Calculated properties

formula & space group & functional & result \\
\hline
NiAs-type CuSn & - & phonons alone in r2SCAN, at 300 K & r2SCAN electron mean free path at 300 K 16.2 nm \\
HoIr$_3$Ge$_7$ & R-3c & r2SCAN meta-GGA & hyperbolic window width ΔE 0.00 eV; CIELAB chroma C*$_{ab}$ 0.0; L* 76; a* value 0.00; b* color value (+ yellow, − blue) 0.0; fraction of incident solar radiation absorbed by a flat surface 49 % \\